Calculated properties

With r²SCAN, we obtain for tetragonal La-Rh-Zn-Ga compound La₂RhZn₄Ga₃ (P4̄m2) a nearest neighbours (Zn–Ga) of 2.48 Å, a nearest neighbours (Rh–Zn) of 2.52 Å and a nearest neighbours (La–Zn) of 3.29 Å. With r2SCAN+rVV10, we obtain for hexagonal lithium barium gold antimonide (LiBa₂AuSb₂) (P6̄m2) a nearest neighbours (Au–Sb) of 2.78 Å, a nearest neighbours (Li–Sb) of 2.78 Å and a nearest neighbours (Ba–Au) of 3.61 Å. With r²SCAN, we obtain for tetragonal LaRh₂AsP (P4/nmm) a nearest neighbours (Rh–P) of 2.36 Å, a nearest neighbours (Rh–As) of 2.48 Å and a nearest neighbours (La–Rh) of 3.24 Å. With r2SCAN+U, we obtain for monoclinic Ra₂Cu(PO₄)₂ (C2/m) a nearest neighbours (P–O) of 1.52 Å, a nearest neighbours (Cu–O) of 1.95 Å and a nearest neighbours (Ra–O) of 2.71 Å.